Computed values

Calculations on SrCa₃Sb₄S₈F₄ (P1, triclinic) (wavelength: 2090) with at 2090 nm, r²SCAN carried to HSE06's gap by Miller's rule yield a maximum phase-matched d_eff at 2090 nm of 31.31 pm/V, a phase-matched second-harmonic figure of merit d_eff²/n³ at a fundamental wavelength of 2090 nm of 45.11 pm²/V², a Kurtz–Perry effective NLO coefficient dKP at a fundamental wavelength of 2090 nm of 46.75 pm/V and a maximum SHG coefficient d for parallel pump and harmonic polarizations at 2090 nm of 111.21 pm/V.